DFT results

[LAK] PtYSi (space group Pnma), relaxed using the r2SCAN functional, b the shortest axis and c the longest: ballistic-limit conductance per cross-sectional area, current crossing the (111) plane = 0.512 ×10¹⁵ S/m²